Calculated properties

Q: What does RPBE give for α-MoSi2 (110) in #139?
A: The E_ads(O) from RPBE is -0.58 eV, the E_ads(C) from RPBE is 1.94 eV and the DFT-RPBE ΔΔE_ads(C − O) is 2.53 eV.

Q: What does RPBE give for Fe5SiB2 (213) in #140 (slab: large)?
A: The E_ads(O) from RPBE is -0.45 eV.

Q: What does RPBE give for Co3P (101) in #82 (slab: large)?
A: The E_ads(O) from RPBE is -0.09 eV.

Q: What does RPBE give for AlMn8Zr2Hf (001) in #8 (slab: large) (remark: relaxed again to a volume 9% smaller than its try's)?
A: The E_ads(O) from RPBE is -2.41 eV.

Task: estimate the RPBE result for Co5Mn2SiB2 (110) in #127.
Answer: E_ads(O) from RPBE -0.052 eV

Q: What does RPBE give for Co5Si2B (001) in #140?
A: The E_ads(O) from RPBE is -0.168 eV.

Task: estimate the RPBE result for the (101) surface of YCoSn in Pnma.
Answer: E_ads(O) from RPBE -1.884 eV

Task: estimate the RPBE result for ZnPt3Tb4 (100) in #25 (slab: large).
Answer: E_ads(O) from RPBE -2.76 eV